crystal	symmetry	functional	remark	energy of mixing ΔE_mix (reference states: BaAu2ZnIn and BaAu2GaIn, both in space group I-4m2) [meV/atom]
Ba2Au4ZnGaIn2	C222	LDA	doubtful: it includes the strain energy of another functional's geometry	1.565